Computed values

r²SCAN+rVV10//rev-vdW-DF2 run on reaction Ru(chd)(CO)2* → Ru(chd)(CO)* + CO* on Ru(10-11), chd: 1,3-cyclohexadiene (remark: this method puts whole depositions too far uphill) finished: energy of reaction with all species adsorbed separately = -0.66 eV